First-principles data

V2WCr (Fm-3m, cubic); r²SCAN; formation energy per atom 0.02 eV atom⁻¹
scheelite-type CaMoO4 (I41/a); r2SCAN+U; formation energy per atom -2.66 eV atom⁻¹ [observed: formation enthalpy -369.5 kcal/mol (298 K)]
Sc3Sb2Se (Immm); r²SCAN; formation energy per atom -1.35 eV atom⁻¹
PbO (Pbcm, orthorhombic); HSE; formation energy per atom -1.03 eV atom⁻¹ [observed: formation enthalpy -217.3 kJ/mol (massicot (yellow), 298.15 K)]